Calculated properties

Within r2SCAN+rVV10 shifted to the HSE06 gap, Br1 I1 O2 Y2 in P4mm, no. 99 is found to have an energy at which direct absorption first reaches 1 per micrometre of 5.19 eV, a calculated absorption onset relative to the band gap of 0.65 eV, an energy at which direct absorption first reaches 10 per micrometre of 5.53 eV, a direct optical absorption coefficient α at λ = 589 nm of 0.00 per μm and an ideal PCE at 0.5 μm absorber thickness (direct transitions only) of 0.0 %.
Cl4 Li2 Pt1 in P4/mmm, no. 123 was studied in r2SCAN shifted to the HSE06 gap, where its long-wavelength index of refraction equals 1.87, its optical permittivity ε_opt equals 3.51, its n at 589 nm equals 1.92, its long-wavelength refractive-index anisotropy equals 0.154, its birefringence (λ = 589 nm) equals 0.160 and its energy at which direct absorption first reaches 1 per micrometre equals 4.98 eV.
Ge3 Ta2 Zr3 in P6₃/mcm, no. 193 was studied in r²SCAN, where its absorption cross section per unit volume of a small sphere in water from 400 to 700 nm equals 13 μm²/μm³ and its absorption cross section per unit volume of a small sphere in water from 700 to 1350 nm equals 4.3 μm²/μm³.
Within r²SCAN, Al2 Cu3 Se6 in I4̄2d, no. 122 is found to have a mean Bader charge on copper atoms of 0.49 e, a mean Bader charge on aluminum atoms of 2.19 e and a mean Bader charge on selenium atoms of -0.98 e.
Within r²SCAN, Au1 Nb3 Ta4 in Pmmm, no. 47 is found to have an elastic stiffness C44 of 63.1 GPa, an elastic stiffness C55 of 65.5 GPa and an elastic stiffness C66 of 64.9 GPa.
Cs2Cu2Sb2Se5 in P-1 was studied in HSE06, where its calculated Eg^dir equals 1.68 eV, its calculated band gap including spin-orbit coupling equals 1.60 eV and its calculated minimum direct band gap with spin-orbit coupling equals 1.65 eV.
Ge3 Ni5 Tb1 in Pnma, no. 62 was studied in r²SCAN, where its Tb 5d PDOS per atom integrated over occupied states equals 2.4, its centroid of the occupied Tb 5d PDOS (EF = 0) equals -3.11 eV, its Ni 3d PDOS per atom integrated over occupied states equals 8.9, its centroid of the occupied Ni 3d PDOS (EF = 0) equals -2.11 eV, its Ge 4s PDOS per atom integrated over occupied states equals 1.4 and its centroid of the occupied Ge 4s PDOS (EF = 0) equals -9.61 eV.
Ca4 Mg1 in C2/m, no. 12 was studied in r²SCAN, where its elastic stiffness C46 equals 0.5 GPa.
Within r2SCAN+rVV10, the 119Sn nuclear gamma resonance (NGR) spectrum of Pb1 S2 Sn1 in Pmc2₁, no. 26 is found to have a tin isomer shift referenced to SnO₂ or CaSnO₃ of 3.11 mm/s, a Mössbauer quadrupole splitting of tin of 1.33 mm/s, a main component Vzz of the EFG tensor at Sn of -16.0 ×10²¹ V/m² and a ηQ(Sn) of 0.18.
Within r²SCAN, SrIrZnGa2 in P4/mmm is found to have a free-carrier plasma frequency of 2.89 eV, an rms electron group velocity at EF of 3.47 ×10⁵ m/s, a product of electrical resistivity ρ and carrier mean free path λ of 22.5 ×10⁻¹⁶ Ω m², a minimum plasma energy ħω_p of 2.87 eV, an ωp,max of 2.94 eV and a resistivity × MFP along the best axis of 22.3 ×10⁻¹⁶ Ω m².
Within r2SCAN+U, O6 Tl1 U1 W1 in Imma, no. 74 is found to have a U 5f PDOS per atom integrated over occupied states of 2.5, an occupied U 5f band center relative to the valence band maximum of -1.52 eV, a W 5d PDOS per atom integrated over occupied states of 2.9, an occupied W 5d band center relative to the valence band maximum of -5.08 eV, an O 2p PDOS per atom integrated over occupied states of 4.7 and an occupied O 2p band center relative to the valence band maximum of -3.10 eV.
Within HSE06, Br6 Fr2 Zr1 in Fm3̄m, no. 225 is found to have a calculated Eg^dir of 3.92 eV, a calculated band gap including spin-orbit coupling of 3.79 eV and a calculated minimum direct band gap with spin-orbit coupling of 3.83 eV.